Computed values

At the r²SCAN+rVV10 level, GaN(0001) with F:Ga(top) = 3:4 (1.05 nm² cell) (remark: the polar slab has an unscreened field) shows a highest occupied level of the slab's upper half (relative to vacuum) of -8.38 eV and a lowest unoccupied level of the slab's upper half (relative to vacuum) of -5.87 eV.